Calculated properties

PET-OMat-S (machine-learned potential) gives TlAl3P4 (space group P3m1) a bulk modulus of 72 GPa.

AM05 gives CdHg2S3 (space group No. 9) (remark: doubtful: it includes the strain energy of another functional's geometry) a formation energy of -0.28 eV/atom.

r2SCAN predicts that Co3NPt (space group No. 221) has a volume of 10.9 Å³/atom.

PBEsol gives L21 Cu2InSc (-1% (001) biaxial strain) (remark: without LO-TO splitting) a highest zone-center phonon frequency of 242 cm-1.

HSE06 predicts that CsH4N2Rb (space group No. 6) (biaxially strained by +3% in the (001) plane, cell otherwise fixed) has a computed smallest direct gap of 3.205 eV.

HSE12s predicts that C2ScY3 (space group No. 166) has a bulk modulus of 73 GPa.

PBEsol gives L10 AuCu (space group P4/mmm) (+1% uniaxial strain along [100]) (remark: without LO-TO splitting) a highest zone-center phonon frequency of 202 cm-1.

rev-vdW-DF2 gives LaZnGe (space group Imma) (remark: doubtful: it includes the strain energy of another functional's geometry) a formation energy of -0.63 eV/atom.

PBEsol predicts that AgKH2 (space group R3m) has a formation energy of 0.27 eV/atom.

PET-OMAD-S (machine-learned potential) gives C5Mo2Si2Ti (space group No. 160) (remark: without LO-TO splitting) a highest zone-center phonon frequency of 787 cm-1.

r2SCAN predicts that GaIn2N3 (space group No. 6) (remark: doubtful: the gap is so narrow that the bands may be inverted) has a hole mass (harmonic mean over directions) of 0.115 m_e.

r2SCAN predicts that CsRb2AgF4 (space group Imm2) has a volume of 21.9 Å³/atom.

rMGGAC predicts that AlGaPSb (space group No. 25) has a hole mass (harmonic mean over directions) of 0.245 m_e.

PBEsol predicts that Se4Sr (space group No. 15) has a mean electron effective mass of 0.25 m_e.

r2SCAN+D3(BJ)-ATM gives CaAu3Al2 (space group P6/mmm) a volume of 19.2 Å³/atom.

r2SCAN predicts that monoclinic CdH2O2 has a mean electronic relative permittivity of 3.225 and a long-wavelength refractive index (mean over directions) of 1.796. When CdH2O2 (P-3m1) is measured, the refractive index is 1.7 (at 589 nm, along c).